- Cu(100)–monolayer SnSe interface: r2SCAN+rVV10 with HSE06 band edges (remark: this method failed a lab check: a barrier's change between two contacts, against spectra) Schottky barrier Φ_n 0.561 eV, Schottky barrier Φ_p 0.984 eV
- P63/mmc Ta2GaC(0001) on P42/mmc PtS(101): r2SCAN+rVV10 with HSE06 band edges (remark: this method failed a lab check: a barrier's change between two metals on one substrate) Schottky barrier Φ_n 0.87 eV, Schottky barrier Φ_p 0.70 eV
- TiAlN₂(001) (P4/mmm) [rock salt (100)]/Ag₂SiS₃(001) (P2₁/c) interface: r2SCAN+rVV10 with HSE06 band edges (remark: this method failed a lab check: a barrier's change between two metals on one substrate) Schottky barrier Φ_n 0.36 eV, Schottky barrier Φ_p 2.15 eV
- Ta2AlC on c-BN(001): r2SCAN with HSE06 band edges (remark: this method failed its lab check) Schottky barrier Φ_n 2.72 eV, Schottky barrier Φ_p 3.07 eV
- TiGe₂/BAs(110) interface: r2SCAN with HSE06 band edges (remark: this method failed a lab check: a barrier's change between two contacts on one III–V crystal; this method failed a lab check: a barrier's change between two nitrides or other such compounds on Si or Ge) Schottky barrier Φ_n 1.25 eV, Schottky barrier Φ_p 0.51 eV
- NiSi₂/InAs(110) interface: r2SCAN with HSE06 band edges (remark: this method failed a lab check: a barrier's change between two contacts on one III–V crystal; this method failed a lab check: a barrier's change between two nitrides or other such compounds on Si or Ge) Schottky barrier Φ_n -0.35 eV, Schottky barrier Φ_p 0.60 eV
- Cs(111) (Im3̄m)/SrZnO₂(001) (Pnma) interface: r2SCAN+rVV10 with HSE06 band edges (remark: this method failed a lab check: a barrier's change between two metals on one substrate) Schottky barrier Φ_n 0.24 eV, Schottky barrier Φ_p 3.62 eV
- HfGe₂/6H-SiC(0001) interface: r2SCAN with HSE06 band edges (remark: this method failed its lab check) Schottky barrier Φ_n 0.71 eV, Schottky barrier Φ_p 2.20 eV
- Ca(100) (Fm3̄m)/Cu₂ZnGeSe₄(001) (I4̄2m) interface: r2SCAN+rVV10 with HSE06 band edges (remark: this method failed a lab check: a barrier's change between two metals on one substrate) Schottky barrier Φ_n 0.00 eV, Schottky barrier Φ_p 0.79 eV
- Sr₀.₇Zr₀.₃O₁.₃/monolayer WS₂ gate stack: r2SCAN with hybrid band edges (remark: a learned potential made the glass; this method failed its lab check) conduction band offset (Sr₀.₇Zr₀.₃O₁.₃ relative to WS₂) 3.346 eV, valence band offset (barrier for holes) -0.35 eV
- TiAl₃(112) (I4/mmm)/PtO₂(010) (Pnnm) interface: r2SCAN+rVV10 with HSE06 band edges (remark: this method failed a lab check: a barrier's change between two metals on one substrate) Schottky barrier Φ_n 0.89 eV, Schottky barrier Φ_p 1.22 eV
- HfO₂(001) (tetragonal zirconia structure) with a Rh(001) overlayer: r2SCAN+rVV10 with HSE06 band edges Schottky barrier Φ_n 2.34 eV
- α-FeSi₂/AlN(0001̄) interface: r2SCAN with HSE06 band edges (remark: this method failed its lab check) Schottky barrier Φ_n 0.51 eV, Schottky barrier Φ_p 5.10 eV
- NbPd₃/Cd₂SeTe(001) interface: r2SCAN with HSE06 band edges (remark: this method failed its lab check) Schottky barrier Φ_n 0.24 eV, Schottky barrier Φ_p 0.86 eV
- P63/mmc Cd(0001) on Pca21 ZrO2(210): r2SCAN+rVV10 with HSE06 band edges (remark: this method failed a lab check: a barrier's change between two metals on one substrate) Schottky barrier Φ_n 1.66 eV, Schottky barrier Φ_p 3.84 eV
- CrB/Si(110) interface: r2SCAN with HSE06 band edges (remark: this method failed its lab check) Schottky barrier Φ_n 0.56 eV, Schottky barrier Φ_p 0.56 eV